## Ag₂SnBr₄ (I4/mmm, #139)
HSE results
remark: or more
largest eigenvalue of the HSE06 hole effective mass tensor: 50 m0

## Ga5IrSi3O15 (P21/m), carriers: both
HSE results
remark: or more
largest eigenvalue of the HSE06 hole effective mass tensor: 50 m0